First-principles data

r2SCAN+rVV10 predicts that CrO₃ (P3₁21, no. 152) has a ρ of 3.03 g/cm3, an energy relative to the most stable decomposition products of 41 meV atom⁻¹ and a cohesive energy of the solid of 4.73 eV per atom. In experiments on CrO3 (Ama2), the density is 2.74 g/cm³. In experiments on CrO3 (rhombic, Ama2), the cohesive energy is 4.4911 eV per atom (0 K).
BEEF-vdW predicts that Mo₃TiCs₂O₁₂ (R3, no. 146) has a ρ of 4.53 g/cm3.
r²SCAN gives La2Cu2Pb (P4/mbm) a ρ of 8.22 g/cm3, a cohesive energy of the solid of 4.09 eV per atom and a D(EF) of 0.55 per eV per atom.
r²SCAN gives TiSe₃ (Pmmn, no. 59) a ρ of 5.16 g/cm3, an energy relative to the most stable decomposition products of 26 meV atom⁻¹ and a cohesive energy of the solid of 4.01 eV per atom.